Computed values

[r2SCAN] N_O in amorphous Ga-Zn oxide (Ga:Zn = 1:1), at an O site originally bonded to Ga at 1.85 Å, Ga at 1.89 Å, Zn at 2.12 Å, Zn at 2.25 Å (remark: a learned potential made the glass; not checked against measurements, and a related check on crystals missed; one site in one model): reaction energy of filling the O vacancy (negative if favourable) (from ½N2, charge 0 when empty and -1 when filled, Fermi level at the conduction band minimum) = -0.38 eV, reaction energy of filling the O vacancy (negative if favourable) (from ½N2, charge +2 when empty and -1 when filled, Fermi level at the conduction band minimum) = -0.79 eV
[r2SCAN] Cl_O in amorphous In-Ga oxide (In:Ga = 1:5), at an O site originally bonded to Ga at 1.87 Å, Ga at 1.91 Å, Ga at 1.92 Å (remark: a learned potential made the glass; not checked against measurements; one site in one model; includes a lasting rearrangement of the glass): reaction energy of filling the O vacancy (negative if favourable) (from ½Cl2, charge 0 when empty and +1 when filled, Fermi level at the conduction band minimum) = -2.17 eV, reaction energy of filling the O vacancy (negative if favourable) (from ½Cl2, charge +2 when empty and +1 when filled, Fermi level at the conduction band minimum) = -1.49 eV
[r2SCAN] Cl_O in low-density a-InGaZnO₄ (4.75 g/cm³), at an O site originally bonded to Zn at 2.06 Å, In at 2.07 Å, In at 2.09 Å (remark: a learned potential made the glass; not checked against measurements; one site in one model; includes a lasting rearrangement of the glass): reaction energy of filling the O vacancy (negative if favourable) (from ½Cl2, charge 0 when empty and +1 when filled, Fermi level at the conduction band minimum) = -2.14 eV, reaction energy of filling the O vacancy (negative if favourable) (from ½Cl2, charge +2 when empty and +1 when filled, Fermi level at the conduction band minimum) = -2.77 eV
[HSE06] F_O in amorphous In-Ga oxide (In:Ga = 1:2), mean over 3 sites with 2 In + 1 Ga around the replaced O (remark: a learned potential made the glass; not checked against measurements): reaction energy of filling the O vacancy (negative if favourable) (from ½F2, charge +2 when empty and +1 when filled, Fermi level at the conduction band minimum) = -5.21 eV
[DD-PBE0] Cl_O in a-Ga₂O₃, at an O site originally bonded to Ga at 1.81 Å, Ga at 1.89 Å, Ga at 1.90 Å (remark: a learned potential made the glass; not checked against measurements; one site in one model; includes a lasting rearrangement of the glass): reaction energy of filling the O vacancy (negative if favourable) (from ½Cl2, charge 0 when empty and +1 when filled, Fermi level at the conduction band minimum) = 0.01 eV
[r2SCAN] Cl_O in a-In₂O₃, at an O site originally bonded to In at 2.09 Å, In at 2.14 Å, In at 2.21 Å, In at 2.27 Å (remark: a learned potential made the glass; not checked against measurements; one site in one model; a lower form of another sort isn't counted): reaction energy of filling the O vacancy (negative if favourable) (from ½Cl2, charge +2 when empty and +1 when filled, Fermi level at the conduction band minimum) = -1.15 eV
[HSE06] Cl on O's site in amorphous In-Ga-Zn oxide (In:Ga:Zn = 3:2:1), at an O site originally bonded to Ga at 1.88 Å, Ga at 1.89 Å, In at 2.25 Å, In at 2.29 Å (remark: a learned potential made the glass; not checked against measurements; one site in one model; includes a lasting rearrangement of the glass): reaction energy of filling the O vacancy (negative if favourable) (from ½Cl2, charge 0 when empty and +1 when filled, Fermi level at the conduction band minimum) = -1.64 eV, reaction energy of filling the O vacancy (negative if favourable) (from ½Cl2, charge +2 when empty and +1 when filled, Fermi level at the conduction band minimum) = -2.05 eV